Simulation summary

* Pd<sub>2</sub>CaGeSi (space group P4/nmm): hybrid DFT (HSE06) calculated band-gap energy 0.00 eV
* ordered In<sub>0.4</sub>Sc<sub>0.6</sub>N (space group R3m): DFT (r2SCAN) V/N 15.0 Å³ per atom
* L12 Fe3Ga (space group Pm-3m), spins 120° order: DFT (PBEsol) electronic density of states near the Fermi level (within about 0.2 eV) 1.340 states/eV per atom, mean carrier speed at the Fermi energy 1.258 10⁵ m/s, maximum local spin moment 1.933 Bohr magnetons, total energy with respect to the ferromagnetically initialised state 244.6 meV per Fe atom [measured: Fe3Ga (Fm-3m): ordered moment = 1.5 μB (for Fe, 298 K, site A)]
* IrSc<sub>2</sub>Mg (space group P4/mmm): MS2 calculated band-gap energy 0.00 eV
* TaFeCa<sub>2</sub>O<sub>6</sub> (space group P4/mmm): DFT-LDA calculated band-gap energy 0.00 eV
* VHf<sub>2</sub>B<sub>6</sub> (space group P6/mmm): DFT (PBEsol) c<sub>33</sub> 429.2 GPa, c<sub>44</sub> 243.9 GPa, Voigt-Reuss-Hill Poisson ratio ν<sub>VRH</sub> 0.167, longitudinal wave velocity of the polycrystalline aggregate 7.773 km s⁻¹, v<sub>t</sub> (polycrystal) 4.915 km s⁻¹, Debye temperature from elastic constants 769.1 K
* Na2InBiBr6 (space group R3): M05 calculated band-gap energy 4.11 eV
* GaZn<sub>3</sub>Y<sub>3</sub>La (space group R3m), R3m order with 25% unlike pairs: SevenNet-0 (machine-learned potential) E<sub>form</sub> -0.43 eV per atom
* MoZnF<sub>6</sub> (space group P4/mmm), P4/mmm order with 33% unlike pairs: PET-OMat-S (machine-learned potential) V/N 17.1 Å³ per atom
* Al<sub>2</sub>In<sub>3</sub>N<sub>4</sub>As (space group Imm2): PET-OMat-S (machine-learned potential) bulk modulus 114 GPa
* NiCoHf<sub>2</sub>Si<sub>2</sub>Ge<sub>2</sub> (space group P1), P1 order with 38% unlike pairs: PET-OMat-S (machine-learned potential) E<sub>form</sub> -0.47 eV per atom
* SnTaS<sub>2</sub>Se<sub>2</sub> (space group P-3m1): RPA@r²SCAN (remark: doubtful: it includes the strain energy of another functional's geometry) E<sub>form</sub> -0.71 eV per atom
* GaAl<sub>5</sub>N<sub>5</sub>As (space group P1): DFT (PBEsol) longitudinal wave velocity of the polycrystalline aggregate 8.384 km s⁻¹, v<sub>t</sub> (polycrystal) 4.736 km s⁻¹, Debye temperature from elastic constants 681.7 K
* LuSb2O4Cl (space group P4/mmm, No. 123): WC calculated band-gap energy 0.77 eV
* rhombohedral LaFeO3 (space group R-3c), +2% uniaxial strain along [11-20]: MS-B86bl (remark: doubtful: the cells may differ in a second way, such as a distortion that only some of them made, so their differences needn't come from the stated change) electronic density of states near the Fermi level (within about 0.2 eV) 0.328 states/eV per atom, spin polarization ratio near the Fermi energy -30.10 %
* L12-ordered Cu<sub>3</sub>Ag: WC electronic density of states near the Fermi level (within about 0.2 eV) 0.300 states/eV per atom, Hill shear modulus 49.93 GPa, polycrystalline Young's modulus (Hill) 135.3 GPa, c<sub>11</sub> 184.5 GPa, c<sub>12</sub> 141.2 GPa, c<sub>44</sub> 86.47 GPa
* lime (CaO), -2.4% biaxial strain in the (110) plane: rVV10 hole eff. mass (directional harmonic avg.) 0.857 m₀, energy relative to the unstrained structure 12.63 meV per atom, mean in-plane stress (negative in compression) -6.198 GPa
* Al<sub>3</sub>Co<sub>2</sub> (space group I4/mmm): DFT (r2SCAN) net magnetic moment μ 0.23 Bohr magnetons per atom
* W<sub>3</sub>TaSe<sub>8</sub> (space group P-6m2), +2% uniaxial strain along [11-20], other dimensions held: MVS electronic density of states near the Fermi level (within about 0.4 eV) 0.186 states/eV per atom
* Fe4Ni5Pt (space group Amm2): PET-OMat-S (machine-learned potential) bulk modulus 175 GPa
* Hg2Mn2STe3 (space group Pmmm): optB88-vdW electronic density of states near the Fermi level (within about 0.2 eV) 0.409 states/eV per atom, spin polarization ratio near the Fermi energy 26.76 %, maximum local spin moment 4.297 Bohr magnetons
* MnTlBr<sub>3</sub> (space group Pm-3m), on the lattice of TlMnCl3: DFT-LDA (remark: doubtful: the result may have an error that comes from the set-up or the analysis) maximum local spin moment 3.951 Bohr magnetons
* Bi2RuScO6 (space group P4/mmm): MACE-MPA-0 (machine-learned potential) bulk modulus 160 GPa
* Mn<sub>2</sub>TaP<sub>2</sub> (space group I4/mmm): DFT (r2SCAN) E<sub>form</sub> -0.31 eV per atom